Calculated properties

Calculations on BaTa2O6 (P-31m, no. 162) with PBE yield a D_calc of 6.86 g/cm³, a decomposition energy (negative if stable) of -55 meV atom⁻¹ and a crystal binding energy relative to isolated atoms of 7.12 eV/atom. As measured, BaTa2O6 (hexagonal, P6/mmm) has a density of 7.65 g/cm³ (experimental density). With r2SCAN+rVV10, we obtain for Ba2OI2 (Ibam, no. 72) a D_calc of 5.10 g/cm³, a decomposition energy (negative if stable) of -40 meV atom⁻¹ and a crystal binding energy relative to isolated atoms of 4.55 eV/atom.